Computed values

When K2GeF2Cl4 (space group I4/mmm) is calculated with DFT (LDA) (remark: doubtful: it includes the strain energy of another functional's geometry), the E_form is -2.00 eV atom⁻¹. When zincite (zinc(II) oxide) (+0.5% uniaxial strain parallel to [11̄00]) is calculated with hybrid DFT (HSE06), the computed bandgap is 2.35 eV. In experiments on unstrained ZnO (hexagonal, P63mc), the band gap is 3.3 eV. We ran rVV10 on ordered HfS₀.₆SeTe₀.₄ (space group P3m1) and found that its lowest zone-center optical phonon frequency (negative if imaginary) is 12.15 cm⁻¹. When CsRbAgCl₇ (space group I4̄m2) is calculated with DFT (LDA), the CBM effective mass is 0.43 m0.